First-principles data

Compound & Space group & System & Method & Result \\
\hline
HfZnLaAs$_{3}$ & P2$_{1}$/m, #11 & - & HSE06 & calculated band gap 0.00 eV \\
K5CuP2 & R-3m & - & HSE06 & enthalpy of formation -0.30 eV atom⁻¹ \\
AlZn$_{2}$LiO$_{4}$ & I$\bar{4}$2m, #121 & - & MACE-MPA-0 (machine-learned potential) & enthalpy of formation -2.21 eV atom⁻¹ \\
Cr$_{2}$Sc$_{2}$Ba$_{3}$As$_{2}$O$_{5}$ & I4/mmm, #139 & biaxial ε$_{∥}$ = -3%, (100) plane & HSE06 & largest single-site spin moment (m$_{max}$) 3.584 Bohr magnetons \\